| Formula | Symmetry | Functional | Intensity reflection coefficient at 450 nm [%] | Intensity reflection coefficient at 550 nm [%] | Intensity reflection coefficient at 633 nm [%] | Intensity reflection coefficient at 650 nm [%] |
|---|---|---|---|---|---|---|
| ScRhAl5 | P4/mmm | DFT (r2SCAN) | 50 | 53 | 54 | 54 |
| NiP | Pbca | DFT (r2SCAN) | 49 | 51 | 54 | 54 |
| SrAu3Sb | Cmcm | r2SCAN+rVV10 | 52 | 52 | 62 | 62 |
| Cu3AsSeS3 | Cm | DFT (r2SCAN) | 35 | 31 | 30 | 30 |
| Mg2In8Ga | P4/mmm | DFT (r2SCAN) | 88 | 88 | 87 | 87 |
| LaPtIn6 | P4/mmm | DFT (r2SCAN) | 64 | 61 | 61 | 60 |
| LaIrSn2 | Immm | DFT (r2SCAN) | 43 | 45 | 43 | 42 |
| NaIrIn5 | P4/mmm | DFT (r2SCAN) | 64 | 66 | 66 | 66 |
| Mg4PtZn2 | R-3m | DFT (r2SCAN) | 72 | 74 | 73 | 72 |
| Mn3Co3Ga2 | Pmmm | DFT (r2SCAN) | 53 | 54 | 55 | 55 |
| CsKBiO3 | C2/c | DFT (r2SCAN) | 12 | 12 | 10 | 9 |
| Y2AuIn8 | P4/mmm | DFT (r2SCAN) | 67 | 68 | 70 | 70 |
| Pd8AsTe2 | C2/m | DFT (r2SCAN) | 45 | 50 | 53 | 55 |
| Sc5ZrIn4 | P4/mmm | DFT (r2SCAN) | 50 | 48 | 47 | 47 |
| Ba2PdP | P21/m | r2SCAN+rVV10 | 37 | 35 | 39 | 39 |
| Y2MgNi4Sn3 | P-4m2 | DFT (r2SCAN) | 38 | 44 | 55 | 57 |